Computed values

Task: estimate the DFT (PBEsol) result for the (100) surface of Al4Ga2La (Cmmm, no. 65) (6.3 Å thick film) (remark: doubtful).
Answer: density of states within about 0.2 eV of the Fermi level 0.578 states/eV per atom

Q: What does hybrid DFT (HSE06) give for the (100) surface of AgGaS4Zn2 (I-42m, no. 121) (8.2 Å thick film)?
A: The ionization energy is 6.76 eV.

Q: What does DFT (PBEsol) give for NiPd3 (P63/mmc, no. 194)?
A: The volume is 13.7 Å³ per atom.

Task: estimate the PET-OMAD-S (machine-learned potential) result for Pt5Sn (Cmmm) (remark: without LO-TO splitting).
Answer: highest zone-center phonon 180 cm⁻¹

Q: What does PET-OMAD-S (machine-learned potential) give for a substitutional Zn impurity at the Ga site in Ga2MgZr (P4/mmm, no. 123) (1 of 16 replaced)?
A: The substitution energy is 0.25 eV.

Task: estimate the DFT (PBEsol) result for the (100) surface of OV (P4/nmm, no. 129) (9.8 Å thick film).
Answer: density of states within about 0.2 eV of the Fermi level 0.428 states/eV per atom

Task: estimate the OFR2 result for Mg7ScRh2Ag6 (I4mm) (remark: doubtful: it includes the strain energy of another functional's geometry).
Answer: formation energy -0.32 eV per atom

Task: estimate the DD-PBE0 result for Ga2In4SSe5 (P3m1, no. 156).
Answer: computed widest gap near the Fermi level 1.159 eV and computed gap between filled and empty levels 1.159 eV

Task: estimate the hybrid DFT (HSE06) result for a substitutional S impurity at the O site (site 1 of 2) in K2O4Zn3 (C2/c, no. 15) (1 of 16 replaced) (remark: doubtful: it includes the strain energy of another functional's geometry).
Answer: substitution energy 0.99 eV

Task: estimate the r2SCAN-L result for YSc5C2 (C2/m) (remark: doubtful: it includes the strain energy of another functional's geometry).
Answer: formation energy -0.36 eV per atom

Task: estimate the MACE-MPA-0 (machine-learned potential) result for a substitutional C impurity at the N site (site 2 of 6) in N6NbTiZr4 (P3m1, no. 156) (1 of 24 replaced).
Answer: substitution energy 1.31 eV

Q: What does v2-sregTM give for the (11-20) surface of BaP2Pt2Y (P-3m1, no. 164) (10.3 Å thick film)?
A: The density of states within about 0.2 eV of the Fermi level is 0.489 states/eV per atom.

Task: estimate the DFT-LDA result for a substitutional O impurity at the F site (site 2 of 3) in CsF7Y2 (Cmmm, no. 65) (1 of 21 replaced).
Answer: net spin moment of the cell 1 μB and largest spin moment on one atom 0.974 μB

Q: What does r2SCAN+rVV10 give for the (11-20) surface of O6PtSrTe (P312, no. 149) (10.5 Å thick film)?
A: The ionization energy is 6.01 eV.

Task: estimate the r2SCAN+D3(BJ)-ATM result for the (11-20) surface of CMoNbRu (P-6m2, no. 187) (6.0 Å thick film).
Answer: work function 4.05 eV

Q: What does DFT (r2SCAN) give for S substituting for P (next to 1 Al and 3 In) in In2Al5P3Sb4 (R3m) (11.1% S)?
A: The lattice constant a is 4.252 Å, the lattice constant c is 72.68 Å, the mean distance from the doped site to its 4 nearest neighbours is 2.609 Å and the change in volume per atom is 0.561 %.

Q: What does EV93 give for a neutral Al antisite on the Ga site in ordered Ga0.25Al0.75P (Pmm2, no. 25) (biaxial ε_∥ = -0.75% in (100) ({110} in cubic indices), 32 atoms/cell)?
A: The onset of strong absorption (10 per μm) is 3.580 eV, the reflectance at 589 nm is 26.08 %, the refractive index at 589 nm is 3.088, the extinction coefficient at 589 nm is 0.001, the refractive index at 193 nm is 1.283 and the extinction coefficient at 193 nm is 3.214.

Q: What does DFT (r2SCAN) give for AuAsO4 (C2/c)?
A: The electron effective mass is 2.02 electron masses.

Task: estimate the optPBE-vdW result for Nb5Te4 (I4/m, no. 87).
Answer: density of states within about 0.4 eV of the Fermi level 0.659 states/eV per atom

Task: estimate the DFT (r2SCAN) result for a substitutional Ag impurity at the Cd site (site 1 of 2) in CdMg2O4Zn (Pm, no. 6) (1 of 4 replaced).
Answer: lattice constant a 5.792 Å, lattice constant b 3.305 Å, lattice constant c 10.73 Å, mean distance from the doped site to its 4 nearest neighbours 2.192 Å and change in volume per atom -0.258 %

Q: What does DFT (r2SCAN) give for the (101) surface of AuBaNiP (P4/nmm, no. 129) (11.0 Å thick film)?
A: The mean distance to the nearest neighbour is 2.569 Å, the distance between the film's outermost nuclei is 9.955 Å and the shortest distance between two atoms is 2.152 Å.

Task: estimate the DFT (PBEsol) result for the (11-20) surface of Al5CuNi2 (R3m, no. 160) (4.2 Å thick film).
Answer: density of states within about 0.2 eV of the Fermi level 0.741 states/eV per atom

Q: What does DFT (r2SCAN) give for Br5InK4 (I4/m, no. 87)?
A: The volume is 36.2 Å³ per atom.

Task: estimate the DFT (PBEsol) result for AuBr4Cs5 (I4/mmm, no. 139) (remark: without LO-TO splitting).
Answer: highest zone-center phonon 91 cm⁻¹